wurtzite InN [P63mc], vanadium (V, which isn't a vacancy) on In's site, with chemical potentials relative to the elements of -2.51 eV for V and 0 eV for In
functional: r²SCAN with HSE06 band edges + a hydrogenic model with r²SCAN's band mass
remark: an unsure finite-size correction; not checked against measurements
formation energy with Fermi level at valence band top (charge +1): -1.42 eV
formation energy with Fermi level at valence band top (charge 0): -0.75 eV

amorphous indium-zinc oxide (2:1 In:Zn), In atom (bonded to 5 O; to 6 O without the defect; 2.17 Å from the defect) at an O vacancy (charge +2; the missing O was bonded to 3 In; nearest metals In at 2.2 Å, In at 2.2 Å, In at 2.8 Å, In at 3.3 Å and In at 3.6 Å)
functional: HSE06 on r²SCAN geometries
remark: such values missed their lab check, which had only other elements; a learned potential made the glass; includes a lasting rearrangement of the glass
quadrupole coupling C_Q of ¹¹⁵In: 189 MHz

gaseous SnCl3(OSiMe3), name: trichloro(trimethylsiloxo)tin
functional: binary-encounter-Bethe (BEB) theory on Hartree-Fock orbitals with an ωB97M-V threshold
remark: not checked against measurements
total electron-impact ionization cross section at 12 eV: 0.207 Å²
total electron-impact ionization cross section at 15 eV: 1.82 Å²
total electron-impact ionization cross section at 20 eV: 7.58 Å²
total electron-impact ionization cross section at 30 eV: 15.8 Å²
total electron-impact ionization cross section at 50 eV: 22.6 Å²
total electron-impact ionization cross section at 70 eV: 24.1 Å²

a-InGaZnO4 (low density, 5.53 g/cc), O atom (bonded to 1 Ga and 2 Zn; 2.93 Å from the defect) at interstitial H (charge -1; as H on metal; nearest metals Zn at 1.7 Å, In at 1.9 Å, Ga at 3.1 Å, Ga at 3.4 Å and Zn at 3.4 Å)
functional: HSE06 on r²SCAN geometries
remark: such values missed their lab check; a learned potential made the glass; usually not the lowest form at this charge
quadrupole coupling C_Q of ¹⁷O: 4.68 MHz

clean In2O3(111) slab with the bixbyite structure, reaction InCl3* + DME(g) → InCl3(DME)* (DME = 1,2-dimethoxyethane) at a top In atom (originally bonded to 5 O), periodic surface cell, 1.78 nm² in area
functional: rev-vdW-DF2//r²SCAN+rVV10
remark: not checked against measurements; a state may be metastable; the last uptake includes an O atom's return to its site
reaction energy of the ligand's uptake: -1.08 eV

wurtzite-type Al0.75Sc0.25N(0001) capacitor with Si-terminated NiSi2(111) electrodes at zero bias, 8 cation planes thick, ordered alloy with zigzag chains of the rarer cation, fluorite-type NiSi2 strained to fit the film, abrupt single-domain model
functional: PBEsol with a finer k-mesh on r²SCAN+rVV10 geometries
remark: the same calculation in HSE06 missed its lab check
electron barrier (interface that the polarization points away from): 1.90 eV
electron barrier (interface that the polarization points toward): 1.78 eV
hole barrier (interface that the polarization points away from): 1.61 eV
hole barrier (interface that the polarization points toward): 1.73 eV

Ge, point defect C_i, at the measured lattice, charge 0, Cs symmetry, local vibrational mode: the 2nd highest of 3
functional: HSE06
remark: the ground state's spin is unsure
harmonic wavenumber (64-site cell, one k-point): 778 cm-1

gaseous C2F3Cl, name: chlorotrifluoroethylene
functional: binary-encounter-Bethe (BEB) theory on Hartree-Fock orbitals with an ωB97M-V threshold
remark: not checked against measurements
electron-impact ionization rate coefficient (Maxwellian electrons, kT = 2 eV): 1.1e-16 m³/s
electron-impact ionization rate coefficient (Maxwellian electrons, kT = 3 eV): 9.6e-16 m³/s
electron-impact ionization rate coefficient (Maxwellian electrons, kT = 5 eV): 6.9e-15 m³/s
electron-impact ionization rate coefficient (Maxwellian electrons, kT = 10 eV): 4.2e-14 m³/s

clean W(110) surface, MoCl5 adsorbed on a full inhibitor layer of 3-hexyne (bound by hexyne → C6H9* + ½ H2; 3.4 per nm²), 1.48 nm² of surface per supercell
functional: optB88-vdW//r²SCAN+rVV10
remark: not checked against measurements; the adsorbed precursor is ionized, so this holds only at about one per cell
molecular adsorption energy (negative if bound): -1.47 eV

single Ir adatom on a free-standing pristine 1H-WSe2 monolayer
functional: HSE06+rVV10 on r²SCAN+rVV10 geometries
remark: not checked against measurements
barrier to pass through the sheet from its deepest site: 1.41 eV

aqueous conversion of [Ni(H3SiO4)(OH)(H2O)4] (octahedral, triplet, ligand bound by 1 O, protonated at O ×3) to [Ni(H3SiO4)(OH)(H2O)3] (square pyramidal, triplet, ligand bound by 1 O, protonated at O ×3), balanced by liquid water; ligand, in any protonation state: silicate
functional: PBE0-D3(BJ)/SMD//B3LYP-D4 with no outer waters
remark: not checked against measurements
standard Gibbs energy change at 25 °C: 15.9 kJ/mol

gas-phase reaction Cu(hfac)(vtms) + H2 → CuH(vtms) + Hhfac, hfac: hexafluoroacetylacetonato, vtms: vinyltrimethylsilane
functional: r²SCAN-D4//PBE0-D3(BJ)
remark: not checked against measurements
reaction enthalpy at 298 K: 184.0 kJ/mol

β-Si3N4(0001) with 6.0 NH2 and 6.0 NH per nm², reaction N-SiH(NMe2)2* + H → N-SiH(NMe2)* + HNMe2 (ligand's removal by a hydrogen atom; following N-H* + SiH(NMe2)3 → N-SiH(NMe2)2* + HNMe2; the grafted Si is bonded to one NH of the surface), 1.50 nm² cell
functional: HSE06-D3(BJ)//r²SCAN+rVV10 with a ωB97M-V cluster correction
remark: not checked against measurements; the saddle covers only part of the step
activation barrier (from the adsorbed state): 0.21 eV
transition-state energy (relative to the separated reactants): 0.18 eV
overall barrier (largest rise from any state to a later one, desorption included): 0.25 eV

3C-SiC, point defect Ba_C, each chemical potential set to the energy per atom of the pure element
functional: HSE06
remark: not checked against measurements
formation energy with Fermi level in mid gap: 11.13 eV
most stable charge with Fermi level in mid gap: 2 e
formation energy with Fermi level at valence band top (charge +4): 7.00 eV
formation energy with Fermi level at valence band top (charge +3): 7.82 eV
formation energy with Fermi level at valence band top (charge +2): 8.91 eV
formation energy with Fermi level at valence band top (charge +1): 10.56 eV

otherwise H-covered Si(110), reaction PH3(g) → PH2* + H* (dissociative adsorption; PH2 goes to the Si atom and H to the Ge atom) at two bonded surface atoms (bare Si and bare Ge), 1.25 nm² cell
functional: r²SCAN+rVV10
length of the new P-Si bond in the product: 2.28 Å
length of the new H-Ge bond in the product: 1.54 Å

Ni in place of one Ru atom in the top plane of the Ru(0001) surface
functional: r²SCAN+rVV10 on rescaled rev-vdW-DF2 geometries
remark: the same calculation in rev-vdW-DF2 missed its lab check on pure metals
substitution energy (Ni taken from ferromagnetic solid Ni, Ru returned to solid Ru): 0.08 eV
segregation energy (from the like site 4.2 Å deep, negative if this site is favored): -0.33 eV

GeCl4 adsorbed on Cl-terminated Si(100)-(2×1) with one Cl per dimer atom, undissociated, 0.85 molecules/nm²
functional: HSE06-D3//r²SCAN+rVV10
remark: not checked against measurements
adsorption energy (negative if bound): -0.37 eV

aqueous conversion of [Te(C6H5O7)(OH)4]⁻ (octahedral, singlet, ligand bound by 1 alcohol O and 1 carboxyl O, protonated at carboxyl O) to [TeO(C6H6O7)(OH)3]⁻ (octahedral, singlet, ligand bound by 1 alcohol O and 1 carboxyl O, protonated at carboxyl O ×2), balanced by liquid water; ligand, in any protonation state: citrate
functional: LC-ωPBE-D3(BJ)/SMD//B3LYP-D4 with no outer waters
remark: not checked against measurements
standard Gibbs energy change at 25 °C: 3.8 kJ/mol

amorphous TiO2 surface with an OH density of 4.1 nm⁻², reaction MoF6 → MoF5* + F*, 1.46 nm² of surface per supercell
functional: ωB97M-V//r²SCAN+rVV10
remark: r2SCAN+rVV10 missed its lab check on barriers; a lower path may exist; one patch of a glass that a learned potential made
activation barrier (from the adsorbed state): 0.56 eV
transition-state energy (relative to the separated reactants): -0.42 eV

amorphous HfO2 surface with an OH density of 6.7 nm⁻², reaction [C2H5O]* + Hf(OtBu)4 → OtBu* + [C2H5O]Hf(OtBu)3 (Hf(OtBu)4 = tetrakis(tert-butoxo)hafnium) at a full inhibitor layer of ethanol (bound by EtOH + OH* → C2H5O* + H2O; 5.9 per nm²), 1.19 nm² of surface per supercell
functional: HSE06-D3(BJ)//r²SCAN+rVV10
remark: not checked against measurements; one patch of a glass that a learned potential made; the separated products may be too high
reaction energy (from the separated reactants to the separated products): 0.61 eV

the gas-phase reaction MoOCl4 + B(OH)(OSiH3)2 → Mo(OB(OSiH3)2)(OH)Cl4, second reactant: a molecular model of boron's hydroxyl; surface modeled: silica
functional: PBE0-D3(BJ)//ωB97X-D3(BJ) (ωB97X-V for some structures)
remark: not checked against measurements
activation enthalpy at 298 K (from separated reactants, singlet path): 108.6 kJ/mol

amorphous-phase AlOF, reaction Al(hfac)2* + F* → Al vacancy + AlF(hfac)2(g) at a top Al atom (originally bonded to 4 F and 2 O), rebuilt surface structure, A_cell = 1.39 nm²
functional: HSE06-D3(BJ)//r²SCAN+rVV10
remark: not checked against measurements; a state may be metastable; one site of one small amorphous model
desorption energy of the etch product: 3.84 eV

amorphous In-Ga oxide (In:Ga = 1:1), Ga atom (bonded to 4 O at 1.85 to 1.89 Å), defect-free, quenched sample 3
functional: HSE06 on r²SCAN geometries
remark: such values missed their lab check; a learned potential made the glass
quadrupole coupling C_Q of ⁷¹Ga: 10.1 MHz

monolayer of GaTe in vacuum with two neighboring tellurium atoms missing from the same plane
functional: HSE06
remark: such values missed their lab check
transition level above valence band (-1/-2): 1.96 eV
transition level below conduction band (-1/-2): 0.21 eV
transition level relative to the vacuum level (-1/-2): -3.77 eV

a-SiO2/a-InGaZnO4 interface with a nearby oxygen vacancy, 1.3 Å into the amorphous InGaZnO4 from interface 1, total charge +2, reaction: H in the O vacancy + H on a nearby anion → the vacancy + H2
functional: r²SCAN + transition-state theory with a kT/h prefactor
remark: one path at one site in one model; not checked against measurements
log10 of the zero-point-corrected forward rate per second (at 125 °C): 8.8
log10 of the zero-point-corrected forward rate per second (at 400 °C): 10.7

interstitial Ir in amorphous TiSi, largest-void insertion with ionic relaxation, mean of the per-site values
functional: r2SCAN
remark: this method missed its lab check; a learned potential made the glass; single hops understate the barrier to diffusion
barrier of the easiest single hop: 1.75 eV
solution energy at the easiest hop's saddle (against bulk Ir): 0.27 eV

amorphous indium-gallium oxide (3:1 In:Ga), O atom (bonded to 3 In and 1 Ga at 1.95 to 2.51 Å), pristine, quenched model 4
functional: r2SCAN
remark: such values missed their lab check; a learned potential made the glass
quadrupole coupling C_Q of ¹⁷O: 3.77 MHz
field-gradient asymmetry η: 0.86

sphalerite-type GaN with Ti occupying 18.8% of the cation sublattice and compensating vacancies occupying 6.25% of it, cell and ions relaxed to zero stress, single Ga36Ti9N48 SQS cell
functional: r2SCAN
remark: not checked against measurements
energy relative to the wurtzite phase: 32.7 meV per formula unit

the aqueous cleavage of the P-O bond of PO(OH)2-OPO(OH)2 (a cluster model of phosphosilicate glass) by water, 3 further explicit waters, in pure water, direct path with no adduct
functional: LC-ωPBE-D3(BJ)/SMD//B3LYP-D4
remark: this method missed its lab check; the change with temperature is unreliable
log10 of the Eyring rate per bond in s⁻¹ (80 °C, in pure water): -2.3
log10 of the Eyring rate per bond in s⁻¹ (160 °C, in pure water): 0.5

α-cristobalite SiO2(101) with 4.9 single silanols per nm², etch step (*O)3SiH + HCl(g) → (*O)2SiHCl + *OH (HCl breaking the Si-O back bond), 1.63 nm² cell
functional: r²SCAN+rVV10
length of the new Si-Cl bond in the product: 2.06 Å
length of the new O-H bond in the product: 0.96 Å

bare CoSi2(111) slab whose topmost trilayer is Si–Co–Si, Ta atom (bonded to 5 Cl, and to Co and 3 Si of the surface) of intact adsorbed TaCl5, coverage 0.91 × 10¹⁴ cm⁻²
functional: r²SCAN+rVV10
remark: at best metastable, as a reacted form is lower
shortest bond length Ta-Cl: 2.28 Å
longest bond length Ta-Cl: 2.61 Å
bond length Ta-Co (to the surface): 2.58 Å
shortest bond length Ta-Si (to the surface): 3.13 Å
longest bond length Ta-Si (to the surface): 3.17 Å
height above the adsorbate-free surface's top heavy atom: 2.2 Å

monoclinic Ga2O3, point defect W_Ga, at the Ga site with 6 O neighbors (average distance 2.00 Å), spin moment 0 μB in the +3 charge state and 1 μB in the +2 charge state
functional: HISS + one-dimensional multiphonon theory with HSE06 coupling
remark: from an extrapolated curve; other routes probably dominate; depends on where the coupling is taken; such values missed their lab check badly, and real capture can be far faster
direct multiphonon capture cross-section at 300 K (electron capture at charge +3): 2.5e-20 cm²